Simulation summary

cubic perovskite KTaO₃, P4mm starting geometry by BEEF-vdW (remark: doubtful: the cell's symmetry or starting geometry may have kept it from a lower structure) -> structural energy difference relative to the Pm-3m form 0.00 meV/atom
LuF₃ in Pm-3m, R-3c starting geometry by WC (remark: doubtful: it includes the strain energy of another functional's geometry) -> structural energy difference relative to the Pm-3m form 0.02 meV/atom
RhPt₃ in Pmmm by LDA (VWN) (remark: doubtful: it includes the strain energy of another functional's geometry) -> structural energy difference relative to the Pm-3m form 2.69 meV/atom